Crystal; Symmetry; System; Functional; Remark; Result
α-quartz GeO2; P3121; F on O's site next to Y on Ge's site, charge 0; r²SCAN; -; "Bader charge of O (one atom 2.5 Å from the defect's centre) -1.29 e; Bader charge of Ge (one atom 2.7 Å from the defect's centre) 2.52 e; Bader charge of O (one atom 2.7 Å from the defect's centre) -1.30 e; Bader charge of O (one atom 2.8 Å from the defect's centre) -1.29 e; Bader charge of O (one atom 2.9 Å from the defect's centre) -1.28 e; Bader charge of O (one atom 3.1 Å from the defect's centre) -1.25 e"
rutile stannic oxide; -; Mg_i, defect charge +2, conc. 1E20 cm-3, w/o free-carrier scattering, directional avg.; PBEsol (partly with r2SCAN force constants) + T-matrix and Boltzmann transport; "the same calculation in r2SCAN missed its lab check on dopants that give free carriers; the defect's scattering is probably a little low"; "lattice thermal conductivity at 300 K (free paths limited by boundaries to 20 nm) 8.44 W/(m K); lattice thermal conductivity at 300 K (free paths limited by boundaries to 100 nm) 14.1 W/(m K); lattice thermal conductivity at 300 K (free paths limited by boundaries to 1000 nm) 21.0 W/(m K)"